Calculated properties

Ca3Au4P2 [C2/m] by DFT (r2SCAN) => unscreened plasma energy of the conduction electrons 3.93 eV, unscreened plasma energy (minimum over polarisation directions) 0.81 eV, lowest plasmon energy 12.70 eV, solar absorptance of an opaque sample 54 %, luminous transmittance of a 10 nm thick film 24 %, spectral width of the hyperbolic regime 0.88 eV
Hf3Sn [P63/mmc] by DFT (r2SCAN) => unscreened plasma energy of the conduction electrons 3.21 eV, unscreened plasma energy (minimum over polarisation directions) 2.91 eV, lowest plasmon energy 17.43 eV, localized surface plasmon resonance quality factor −ε1/ε2 at 633 nm 0.10, solar absorptance of an opaque sample 42 %, luminous transmittance of a 10 nm thick film 26 %
LaMg8 [I4/mmm, tetragonal] by DFT (r2SCAN) => unscreened plasma energy of the conduction electrons 4.07 eV, unscreened plasma energy (minimum over polarisation directions) 3.47 eV, lowest plasmon energy 10.84 eV, localized surface plasmon resonance quality factor −ε1/ε2 at 633 nm 0.94, solar absorptance of an opaque sample 25 %, luminous transmittance of a 10 nm thick film 21 %
Sc2Zn15In2 [R-3m, rhombohedral] by DFT (r2SCAN) => unscreened plasma energy of the conduction electrons 4.30 eV, unscreened plasma energy (minimum over polarisation directions) 4.02 eV, lowest plasmon energy 12.54 eV, solar absorptance of an opaque sample 35 %, luminous transmittance of a 10 nm thick film 10 %, spectral width of the hyperbolic regime 0.00 eV
Ti3AuO [Cmcm, orthorhombic] by DFT (r2SCAN) => unscreened plasma energy of the conduction electrons 2.54 eV, unscreened plasma energy (minimum over polarisation directions) 1.68 eV, lowest plasmon energy 14.19 eV, localized surface plasmon resonance quality factor −ε1/ε2 at 633 nm 0.07, solar absorptance of an opaque sample 42 %, luminous transmittance of a 10 nm thick film 21 %
Pd12AlSn3 [P4/mmm, tetragonal] by DFT (r2SCAN) => unscreened plasma energy of the conduction electrons 3.05 eV, unscreened plasma energy (minimum over polarisation directions) 2.74 eV, localized surface plasmon resonance quality factor −ε1/ε2 at 633 nm 0.21, solar absorptance of an opaque sample 36 %, luminous transmittance of a 10 nm thick film 15 %, spectral width of the hyperbolic regime 0.00 eV
Ca2Pt4GeAs3 [P-4m2, tetragonal] by DFT (r2SCAN) => unscreened plasma energy of the conduction electrons 4.27 eV, unscreened plasma energy (minimum over polarisation directions) 3.62 eV, lowest plasmon energy 15.00 eV, localized surface plasmon resonance quality factor −ε1/ε2 at 633 nm 0.47, solar absorptance of an opaque sample 43 %, luminous transmittance of a 10 nm thick film 42 %
Sr2RhN [P4/mmm] by r²SCAN+rVV10 => unscreened plasma energy of the conduction electrons 4.07 eV, unscreened plasma energy (minimum over polarisation directions) 1.70 eV, lowest plasmon energy 5.34 eV, solar absorptance of an opaque sample 50 %, luminous transmittance of a 10 nm thick film 45 %, spectral width of the hyperbolic regime 0.00 eV